## gaseous Rh(acac)(CO), name: (acetylacetonato)(carbonyl)rhodium
G0W0@ωB97X-D3(BJ)//ωB97X-D3(BJ) results
remark: not checked against measurements
IE of occupied level 25, numbered from the top with degenerate levels merged: 34.3 eV

## gaseous RhFCl2, name: dichlorofluororhodium
G0W0@ωB97X-D3(BJ)//ωB97X-D3(BJ) results
remark: not checked against measurements
IE of occupied level 25, numbered from the top with degenerate levels merged: 25.8 eV
IE of occupied level 26, numbered from the top with degenerate levels merged: 35.8 eV

## gaseous MoCl5(NHMe2), name: pentachloro(dimethylamine)molybdenum
G0W0@ωB97X-D3(BJ)//ωB97X-D3(BJ) results
remark: not checked against measurements
IE of occupied level 25, numbered from the top with degenerate levels merged: 29.7 eV

## gaseous Mo(MeCp)(NO), name: (methylcyclopentadienyl)(nitrosyl)molybdenum
G0W0@ωB97X-D3(BJ)//ωB97X-D3(BJ) results
remark: not checked against measurements; a ground state's spin is unsure
IE of occupied level 25, numbered from the top with degenerate levels merged: 21.7 eV
IE of occupied level 26, numbered from the top with degenerate levels merged: 22.8 eV
IE of occupied level 27, numbered from the top with degenerate levels merged: 24.1 eV
IE of occupied level 28, numbered from the top with degenerate levels merged: 27.2 eV
IE of occupied level 29, numbered from the top with degenerate levels merged: 33.2 eV

## gaseous MoO2(Me-amd)2, name: bis(N,N'-dimethylacetamidinato)dioxomolybdenum
G0W0@ωB97X-D3(BJ)//ωB97X-D3(BJ) results
remark: not checked against measurements
IE of occupied level 25, numbered from the top with degenerate levels merged: 23.9 eV
IE of occupied level 26, numbered from the top with degenerate levels merged: 26.5 eV
IE of occupied level 27, numbered from the top with degenerate levels merged: 26.6 eV
IE of occupied level 28, numbered from the top with degenerate levels merged: 26.6 eV
IE of occupied level 29, numbered from the top with degenerate levels merged: 29.2 eV

## gaseous Rh(acac)(chd), name: (acetylacetonato)(1,3-cyclohexadiene)rhodium
G0W0@ωB97X-D3(BJ)//ωB97X-D3(BJ) results
remark: not checked against measurements
IE of occupied level 25, numbered from the top with degenerate levels merged: 17.2 eV
IE of occupied level 26, numbered from the top with degenerate levels merged: 17.2 eV
IE of occupied level 27, numbered from the top with degenerate levels merged: 19.0 eV
IE of occupied level 28, numbered from the top with degenerate levels merged: 19.6 eV
IE of occupied level 29, numbered from the top with degenerate levels merged: 20.1 eV
IE of occupied level 30, numbered from the top with degenerate levels merged: 22.3 eV

## gaseous Ru(acac)3, name: tris(acetylacetonato)ruthenium
G0W0@ωB97X-D3(BJ)//ωB97X-D3(BJ) results
remark: not checked against measurements
IE of occupied level 25, numbered from the top with degenerate levels merged: 14.7 eV
IE of occupied level 26, numbered from the top with degenerate levels merged: 15.0 eV
IE of occupied level 27, numbered from the top with degenerate levels merged: 15.9 eV
IE of occupied level 28, numbered from the top with degenerate levels merged: 16.3 eV
IE of occupied level 29, numbered from the top with degenerate levels merged: 17.1 eV
IE of occupied level 30, numbered from the top with degenerate levels merged: 17.7 eV